First-principles data

crystal	case	method	remark	result
As₂Se₃ with an amorphous structure	one He atom, deepest energy well in a single cell, centered 3.27 Å from the closest atom of the undisturbed matrix, with a closest contact of 3.38 Å between He and Se	rev-vdW-DF2 on r2SCAN+rVV10 geometries	not checked against measurements; a learned potential made the glass	dissolution energy (referenced to the free gas, negative if favorable) -0.02 eV
In-Zn-O in the amorphous phase (In:Zn at. ratio 1:3)	O atom (bonded to 4 Zn; 3.26 Å from the defect) at an O vacancy with one H 3.0 Å away (charge -1; as H on metal; the missing O was bonded to 1 In and 3 Zn; the metals nearest to the vacant site are Zn at 1.4 Å, Zn at 1.5 Å, In at 2.1 Å, Zn at 2.5 Å and Zn at 3.2 Å)	r²SCAN	not checked against measurements; a learned potential made the glass; it may ionize in a larger cell; metals trap two of the electrons, and in HSE06 such forms are almost never as stable as charge +1; without the cell's charged background, about 0.2 eV higher per unit of positive charge; with the core hole its sign may differ	O 1s binding energy shift without final-state effects, relative to the O average in the defect-free film 0.41 eV; change in the atom's initial-state O 1s binding energy on introducing the defect -0.19 eV
gas-phase dissociation Ti(GeH3)(NMe2)3⁻ → Ti(GeH3)(NMe2)2 + NMe2⁻	-	ωB97M-V//ωB97X-D3(BJ)	not checked against measurements	0 K dissociation energy 4.00 eV
amorphous In-Zn oxide (In:Zn = 1:2)	Zn atom (bonded to 4 O; 3.24 Å from the defect) at an O vacancy holding one H (charge -1; as H on metal; the missing O was bonded to 4 Zn; nearest metals Zn at 1.7 Å, Zn at 1.8 Å, Zn at 2.3 Å, Zn at 3.2 Å and Zn at 3.4 Å)	r²SCAN	not checked against measurements; a learned potential made the glass; it may ionize in a larger cell; metals trap two of the electrons, and in HSE06 such forms are almost never as stable as charge +1; includes a lasting rearrangement of the glass; without the cell's charged background, about 0.2 eV higher per unit of positive charge; with the core hole its sign may differ	Zn 1s binding energy shift without final-state effects, relative to the Zn average in the defect-free film -0.06 eV; change in the atom's initial-state Zn 1s binding energy on introducing the defect 0.22 eV